amorphous phase of In-Ga-Zn-O with 3:1:1 cation stoichiometry, O atom (neighbours Ga at 1.83 Å (which has 4 O), Zn at 2.02 Å (4 O), In at 2.22 Å (5 O), In at 2.41 Å (6 O); 3.08 Å from the defect) at an O vacancy (charge +2; the missing O was bonded to 2 In, 1 Ga and 1 Zn; nearest metals Zn at 2.1 Å, In at 2.5 Å, In at 2.5 Å, Ga at 2.7 Å and In at 3.5 Å) by DFT-r2SCAN (remark: such values missed their lab check; a learned potential made the glass; includes a lasting rearrangement of the glass) → NQCC C_Q for ¹⁷O -3.76 MHz, asymmetry η_Q of the quadrupole coupling tensor 0.59
wurtzite GaN in P63mc, Fe on Ga's site next to a vacancy of Ga, charge -2, spin 3, about C1 symmetry, nucleus: N with 3 Ga at 1.92 to 1.93 Å, 3.88 Å from the atom with the most spin by r2SCAN on HSE06 geometries (remark: in a test radical the isotropic part was over 25% off the all-electron value) → isotropic ¹⁴N hfcc 9.97 MHz, ¹⁴N dipolar HFCC A_dip (A∥ = A_iso + 2A_dip) 6.08 MHz
Si vacancy near the interface of coherently strained Si0.75Ge0.25 on a Si(001) substrate, 0.7 Å into the Si0.75Ge0.25 from interface 1, at a site bonded to 1 Ge + 3 Si by DFT-r2SCAN (remark: one site in one model; shallow levels aren't counted) → thermodynamically stable charge state for E_F at the Si0.75Ge0.25 valence band maximum 0.00 e, favored charge state under n-type-limit conditions, E_F = E_C of Si0.75Ge0.25 -2 e
4H-SiC in P63mc, B on Si's site next to a vacancy of C, 4H polytype, charge -1, C1 symmetry, local vibrational mode: the 2nd highest of 2, mostly of atoms other than the defect's B, in a phonon gap by DFT-r2SCAN (remark: its lab check passed, but had no case like this) → harmonic vibrational frequency shift on substituting ¹⁰B for the defect's ¹¹B 1.4 cm-1
amorphous phase of In-Ga-Zn-O with 2:1:3 cation stoichiometry, O vacancy (charge +1; the missing O was bonded to 2 In, 1 Ga and 1 Zn; nearest metals In at 2.4 Å, In at 2.4 Å, Zn at 2.5 Å, Ga at 2.7 Å and Ga at 3.2 Å) by DFT-r2SCAN (remark: not checked against measurements; a learned potential made the glass; it may ionize in a larger cell; this form is never the stable one in HSE06) → standard deviation σ of the entire In, Ga and H hyperfine pattern in ESR 173.1 mT, square root of the second central moment of the full EPR spectrum due to In, Ga and H hyperfine interactions without the nucleus contributing most 39.7 mT, spin participation ratio (as a fraction of a cell of about 160 atoms) 0.065
Ru(DMBD)(CO)3/O2/NH3 ABC-type thermal ALD process for Ru on Ru(0001), doses: 10 Pa for 2 s then 100 Pa for 10 s then 100 Pa for 10 s, with 5 s purges, dmbd: 2,3-dimethylbutadiene by a mean-field microkinetic model on RPBE//rev-vdW-DF2 (worse than guessing on published processes) (remark: this model missed its lab check; the model has no sink for the precursor's carbon, so any that stays limits growth; self-limited growth) → net Ru gain per ALD cycle at a substrate temperature of 200 °C 2.1 atoms/nm², net Ru gain per ALD cycle at a substrate temperature of 300 °C 1.8 atoms/nm², net Ru gain per ALD cycle at a substrate temperature of 400 °C 0.20 atoms/nm²
gaseous Hf(NMe2)2(OH)2, name: bis(dimethylamido)dihydroxohafnium by ωB97X-D3(BJ) → stockholder (Hirshfeld) charge on Hf 0.80 e, sum of Hirshfeld atomic charges within each NMe2 ligand -0.17 e, Hirshfeld q(OH) per ligand -0.23 e
Mo(110) (clean) vs. a-Ta2O5 (4.7 OH nm⁻²), initial uptake of MoCl5 after the inhibitor 3-hexyne (100 Pa; a layer with a one-molecule gap in each cell wherever it stays), precursor at 10 Pa by transition-state theory on r2SCAN+rVV10 (no better than guessing on published processes) (remark: this method missed its lab check on sticking probabilities; first steps on ideal surfaces, not a film's selectivity; one patch of a glass that a learned potential made; the slab has a lower form; this approach missed its lab check on selectivity; uptake on Mo(110) may be too high; uptake on Ta2O5 may be too high) → base-10 logarithm of the uptake rate on Mo(110) relative to Ta2O5 at 250 °C 0.0, base-10 logarithm of the uptake rate on Mo(110) relative to Ta2O5 at 400 °C 0.0, base-10 logarithm of the uptake rate on Mo(110) relative to Ta2O5 at 550 °C 0.0
IGZO (InGaZnO4) in #10, Ga-site Cr (Cr_Ga), with its cations ordered, in its lowest form at each charge by DFT-HSE06 (remark: the supercell may bias an open shell's anisotropy; not checked against measurements) → algebraically smallest eigenvalue of P_ij, the elastic dipole tensor, in the 0 charge state (positive if the crystal expands) -0.6 eV, second-largest principal component of the elastic dipole tensor for charge state 0 (positive if the defect expands the lattice) -0.2 eV, elastic dipole tensor, max. principal value (q = 0, > 0 for expansion) 4.3 eV
the third transition state in the aqueous cleavage of the Si-H bond of Si(GeH3)2F-H (a cluster model of SiGe) by HF2⁻, 3 further explicit waters, etchant at 1 mol/L, associative path; at this point: Si-H breaks and H transfer by ωB97M-V/SMD//B3LYP-D4 → Si(central)–H(leaving) Wiberg index 0.40, IAO-derived charge of the silicon center 1.29 e, IAO charge on the leaving H -0.26 e
SiHBr3 surface species on a Mo3Si(110) slab with silicon termination by detailed balance with unit sticking on rev-vdW-DF2 (remark: this method missed its lab check on binding energies; some starts fell apart, so it may be short-lived) → lg(k_des/s⁻¹) at T = 200 °C 10.9, lg(k_des/s⁻¹) at T = 300 °C 11.8, lg(k_des/s⁻¹) at T = 400 °C 12.4
Rh on free-standing 1L h-BN with a V_B under +2% biaxial strain (tensile), at the transition state for passing through by r2SCAN+rVV10 → atom-to-midplane distance of the sheet 0.02 angstrom, q_Bader(Rh) 0.82 e, atomic moment of rhodium by Hirshfeld analysis 0.00 μ_B, total magnetization 0 μ_B, nearest-neighbor Rh–N distance 1.82 angstrom, deformation energy of the sheet 0.61 eV
aluminum nitride (AlN) in #186, (10-10) cleavage with In replacing Al atoms at the fracture plane, wurtzite structure, 1.62 In per nm² or 1 per 4 primitive cells of the plane, neutral cell, cut between atomic planes 1.79 Å apart, with Al and N outermost on both sides, with In on the relaxed surface after cleaving by DFT-r2SCAN (remark: may depend on the slab's thickness; may be a surface state) → energy to raise an electron from the highest filled state to the vacuum level at the face with In 5.56 eV
AlF on Al/Rh-terminated RhAl(110) by detailed balance with unit sticking on optB88-vdW//rev-vdW-DF2 (remark: the same calculation in rev-vdW-DF2 missed its lab check on binding energies) → lg(k_des/s⁻¹) at T = 200 °C -13.4, lg(k_des/s⁻¹) at T = 300 °C -8.4, lg(k_des/s⁻¹) at T = 400 °C -4.9
ReAl6 in #63, (010) top surface, current along [100], single crystal with fully diffuse surfaces by r2SCAN + a Boltzmann size-effect model (remark: not checked against measurements; its bulk resistivity comes from a calculation that missed its lab check) → line resistivity at 295 K (5 nm CD, aspect ratio 1) 229 uOhm cm, line resistivity at 295 K (10 nm CD, aspect ratio 1) 155 uOhm cm, line resistivity at 295 K (20 nm CD, aspect ratio 1) 118 uOhm cm
sapphire (aluminium oxide), N–vacancy defect pair (N_O–V_O), charge 0, spin 1/2, about C1 symmetry, nucleus: Al with 5 O at 1.87 to 2.04 Å and 1 N at 1.88 Å, 5.76 Å from the atom with the most spin by PBEsol on HSE06 geometries (remark: the isotropic part lacks core polarization) → ²⁷Al Fermi contact coupling A_iso 30.9 MHz, ²⁷Al anisotropic hyperfine constant b (A∥ = a + 2b) 1.67 MHz